formula; symmetry; system; theory; remark; result; measured
cubic Fr2AgGaF6; Fm-3m; +1.5% biaxial strain in the (111) plane; HSE03; -; wavenumber of the lowest-lying optical phonon at the Brillouin zone centre (negative if imaginary) 53.80 cm^-1; -
hexagonal CoMoN2; P6_3mc; -; r²SCAN; doubtful; wavenumber of the lowest-lying optical phonon at the Brillouin zone centre (negative if imaginary) 40.46 cm^-1; -
tetragonal Co2FeGa; P4/mmm; on the lattice of Co2FeAl; GGA-PBEsol; -; wavenumber of the lowest-lying optical phonon at the Brillouin zone centre (negative if imaginary) 125.6 cm^-1; -
tetragonal Zr4AlSn; I422; -; PET-OMat-S (machine-learned potential); -; wavenumber of the lowest-lying optical phonon at the Brillouin zone centre (negative if imaginary) 70.56 cm^-1; -
rhombohedral CoMnO3; R3; -; MACE-MPA-0 (machine-learned potential); -; wavenumber of the lowest-lying optical phonon at the Brillouin zone centre (negative if imaginary) 134.3 cm^-1; -
monoclinic Cs2RbKF4; P2/m; on the lattice of Cs2RbTlF4; r²SCAN; -; wavenumber of the lowest-lying optical phonon at the Brillouin zone centre (negative if imaginary) 44.20 cm^-1; -
orthorhombic SrZn2GaGe; Imm2; -; GGA-PBEsol; -; "wavenumber of the lowest-lying optical phonon at the Brillouin zone centre (negative if imaginary) 68.03 cm^-1; total EPC strength λ 0.302; electron mean free path at room temperature 13.38 nm"; -
In4GaAlN6; P3m1; -; r²SCAN; -; "wavenumber of the lowest-lying optical phonon at the Brillouin zone centre (negative if imaginary) 51.89 cm^-1; κl,avg (300 K) 52.82 W m⁻¹ K⁻¹; phonon thermal conductivity perpendicular to the c-axis at room temperature 60.76 W m⁻¹ K⁻¹; average lattice thermal conductivity of the isotopically pure crystal at room temperature 53.54 W m⁻¹ K⁻¹"; -
rhombohedral Na2HfSeO6; R-3; on the lattice of Na2HfTeO6; GGA-PBEsol; -; wavenumber of the lowest-lying optical phonon at the Brillouin zone centre (negative if imaginary) 59.38 cm^-1; -
monoclinic BaSe2; C2/m; -; GGA-PBEsol; -; wavenumber of the lowest-lying optical phonon at the Brillouin zone centre (negative if imaginary) 46.41 cm^-1; -
HfTiTaSn; P4mm; -; PET-OMat-S (machine-learned potential); -; wavenumber of the lowest-lying optical phonon at the Brillouin zone centre (negative if imaginary) 118.9 cm^-1; -
rhombohedral MgYScHfO6; R3; -; r²SCAN; -; "wavenumber of the lowest-lying optical phonon at the Brillouin zone centre (negative if imaginary) 147.8 cm^-1; mean electronic dielectric constant ε∞ 3.974; long-wavelength refractive index n∞ averaged over polarisation directions 1.994; linear birefringence (e-ray index minus o-ray index) -0.041"; -
tetragonal La2ZnGa; P4/mmm; -; PET-OMat-S (machine-learned potential); -; wavenumber of the lowest-lying optical phonon at the Brillouin zone centre (negative if imaginary) 73.21 cm^-1; -
rhombohedral PdAu2Zn2; R-3m; -1.5% biaxial strain in the (0001) plane, other dimensions held; MACE-MPA-0 (machine-learned potential); -; wavenumber of the lowest-lying optical phonon at the Brillouin zone centre (negative if imaginary) 88.80 cm^-1; -
tetragonal ZrNi2Si2; I4/mmm; +1.2% biaxial strain in the (001) plane; r²SCAN; -; wavenumber of the lowest-lying optical phonon at the Brillouin zone centre (negative if imaginary) 161.2 cm^-1; -
LaPdSn2Si; I4mm; -; r²SCAN; -; wavenumber of the lowest-lying optical phonon at the Brillouin zone centre (negative if imaginary) 73.44 cm^-1; -
rhombohedral Zr3Mg2; R-3m; -; EAM (force field); -; wavenumber of the lowest-lying optical phonon at the Brillouin zone centre (negative if imaginary) 130.7 cm^-1; -
monoclinic LuTaS4; P2/c; -; HSE; -; wavenumber of the lowest-lying optical phonon at the Brillouin zone centre (negative if imaginary) 65.41 cm^-1; -
cubic WMnFeAl; F-43m; +2% biaxial strain in the (001) plane; SevenNet-0 (machine-learned potential); -; wavenumber of the lowest-lying optical phonon at the Brillouin zone centre (negative if imaginary) 143.2 cm^-1; -
cubic Mn2FeGa; -; -2% biaxial strain in the (001) plane; GGA-PBEsol; doubtful; wavenumber of the lowest-lying optical phonon at the Brillouin zone centre (negative if imaginary) 197.7 cm^-1; -
cubic YCo4Ga; F-43m; -3% uniaxial strain along [001]; PET-OMat-S (machine-learned potential); -; wavenumber of the lowest-lying optical phonon at the Brillouin zone centre (negative if imaginary) 104.3 cm^-1; -
cubic In4As3Bi; P-43m; -; GGA-PBEsol; -; wavenumber of the lowest-lying optical phonon at the Brillouin zone centre (negative if imaginary) 35.43 cm^-1; -
Al2O3; P63/mmc; at 8 GPa; r²SCAN; -; "wavenumber of the lowest-lying optical phonon at the Brillouin zone centre (negative if imaginary) 157.0 cm^-1; κl,avg (300 K) 23.26 W m⁻¹ K⁻¹; phonon thermal conductivity perpendicular to the c-axis at room temperature 22.89 W m⁻¹ K⁻¹; c-axis phonon thermal conductivity κph at room temperature 23.98 W m⁻¹ K⁻¹; average lattice thermal conductivity of the isotopically pure crystal at room temperature 23.28 W m⁻¹ K⁻¹"; "Al2O3 (corundum, R-3c) at ambient pressure: thermal conductivity = 0.3 W/(cm K) (in the basal plane, 298 K); Al2O3 (phase not stated) at ambient pressure: thermal conductivity = 29 W/(m K); Al2O3 (α (sapphire), R-3c) at ambient pressure: thermal conductivity = 35 W/(m K) (single crystal, along c)"
RuFeO3; Amm2; -; r²SCAN; "not the ground state; doubtful"; wavenumber of the lowest-lying optical phonon at the Brillouin zone centre (negative if imaginary) -135.6 cm^-1; -
tetragonal WO3; P4/ncc; -1.5% uniaxial strain along [110]; GGA-PBEsol; -; wavenumber of the lowest-lying optical phonon at the Brillouin zone centre (negative if imaginary) -120.8 cm^-1; -
monoclinic Pb5SnTe6; C2/m; +1.5% biaxial strain in the (100) plane; PET-MAD-S 1.6 (machine-learned potential); -; wavenumber of the lowest-lying optical phonon at the Brillouin zone centre (negative if imaginary) -25.06 cm^-1; -
trigonal TaNbSi2C4; P3m1; -3% biaxial strain in the (10-10) plane; GGA-PBEsol; -; wavenumber of the lowest-lying optical phonon at the Brillouin zone centre (negative if imaginary) 55.45 cm^-1; -
monoclinic YScAg4; C2/m; +1.5% biaxial strain in the (010) plane, other dimensions held; r²SCAN; -; wavenumber of the lowest-lying optical phonon at the Brillouin zone centre (negative if imaginary) 72.10 cm^-1; -
In4SnSb; P4/mmm; -; PET-OMat-S (machine-learned potential); -; wavenumber of the lowest-lying optical phonon at the Brillouin zone centre (negative if imaginary) -27.52 cm^-1; -
cubic Zn2P; Fm-3m; -; PET-OMat-S (machine-learned potential); -; wavenumber of the lowest-lying optical phonon at the Brillouin zone centre (negative if imaginary) 127.2 cm^-1; -
gamma-InSe; R3m; at 4.5 GPa; PET-OMat-S+D3(BJ) (machine-learned potential); -; wavenumber of the lowest-lying optical phonon at the Brillouin zone centre (negative if imaginary) 38.90 cm^-1; -
trigonal Ga2AlSb3; P3m1; -; MACE-MPA-0 (machine-learned potential); -; wavenumber of the lowest-lying optical phonon at the Brillouin zone centre (negative if imaginary) 29.79 cm^-1; -